Simulation summary

formula & system & theory & remark & ΔE between final and initial polarization states, E$_{final}$ − E$_{initial}$, with dopants kept on their original sites [meV per formula unit] & half the switched polarization along c [μC/cm2] \\
\hline
polar orthorhombic (Pca21) HfO2 with Nb on 3.12% of the cation sites and N on 1.56% of the anion sites & stress-free, one quasi-random Hf31NbO63N cell, uniform polarization reversal with the polar and spacer layers swapping roles & r2SCAN & not checked against measurements & 0.6 & 52.5 \\
polar orthorhombic (Pca21) Hf0.5Zr0.5O2 with La on 3.12% of the cation sites, Y on 3.12% of the cation sites and compensating vacancies on 1.56% of the O sites & stress-free, one quasi-random Hf15Zr15LaYO63 cell, uniform polarization reversal with the polar and spacer layers swapping roles & r2SCAN & not checked against measurements & 14.7 & 46.0 \\
polar orthorhombic (Pca21) HfO2 with Gd on 3.12% of the cation sites and F on 1.56% of the anion sites & stress-free, one quasi-random Hf31GdO63F cell, uniform polarization reversal with the polar and spacer layers swapping roles & r2SCAN+rVV10 & not checked against measurements & 15.5 & 52.7 \\
polar orthorhombic (Pca21) Hf0.5Zr0.5O2 with Ge on 6.25% of the cation sites & (111) film at 0% biaxial strain, one quasi-random Hf15Zr15Ge2O64 cell, uniform polarization reversal with the polar and spacer layers swapping roles & r2SCAN & not checked against measurements & 0.0 & 41.4 \\
Hf$_{0.5}$Zr$_{0.5}$O$_2$:(In,Ta) in the polar Pca2₁ phase, on 3.12% and 3.12% of cation sites respectively & stress-free, one quasi-random Hf15Zr15InTaO64 cell, uniform polarization reversal with the polar and spacer layers swapping roles & r2SCAN+rVV10 & not checked against measurements & -0.5 & 53.6 \\
ferroelectric Pca21-phase HfO$_2$ with uncompensated V_O (1.56% of O sites) & stress-free, Hf32O63 cell, uniform polarization reversal with the polar and spacer layers swapping roles & r2SCAN+rVV10 & not checked against measurements & 8.3 & 54.5 \\
Sc,F-codoped polar orthorhombic Hf$_{0.5}$Zr$_{0.5}$O$_2$ (Pca2₁) with Sc on 6.25% of cation sites and F on 3.12% of anion sites & stress-free, one quasi-random Hf15Zr15Sc2O62F2 cell, uniform polarization reversal with the polar and spacer layers swapping roles & LDA & not checked against measurements & 36.3 & 54.5 \\
Y,F-codoped polar orthorhombic HfO$_2$ (Pca2₁) with Y on 6.25% of cation sites and F on 3.12% of anion sites & stress-free, one quasi-random Hf30Y2O62F2 cell, uniform polarization reversal with the polar and spacer layers swapping roles & LDA & not checked against measurements & 37.6 & 53.8 \\
wurtzite GaN with Sb on 8.33% of the cation sites & stress-free, one quasi-random Ga44Sb4N48 cell, uniform polarization reversal through the layered hexagonal structure & r2SCAN & not checked against measurements & 5.6 & 130.6 \\
ferroelectric Pca21-phase HfO$_2$ with uncompensated V_O (1.56% of O sites) & (111) film at 0% biaxial strain, Hf32O63 cell, uniform polarization reversal with the polar and spacer layers swapping roles & PBEsol & not checked against measurements & 7.7 & 55.0 \\
wurtzite AlN with La on 33.3% of the cation sites & (0001) film at -2% biaxial strain, one quasi-random Al32La16N48 cell, uniform polarization reversal through the layered hexagonal structure & r2SCAN+rVV10 & not checked against measurements & 52.4 & 122.0 \\
polar orthorhombic (Pca21) ZrO2 with Ti on 6.25% of the cation sites & stress-free, one quasi-random Zr30Ti2O64 cell, uniform polarization reversal with the polar and spacer layers swapping roles & r2SCAN+rVV10 & not checked against measurements & 0.0 & 52.4 \\